Calculated properties

Compound	Case	Functional	Remark	⁶⁷Zn NQCC (C_Q) [MHz]
a-InGaZnO₄ model prepared by cooling at 270 K/ps	Zn atom (bonded to 5 O at 1.99 to 2.20 Å), non-defective cell, melt-quench realization 7	HSE06 on r2SCAN geometries	such values missed their lab check; a learned potential made the glass	22.4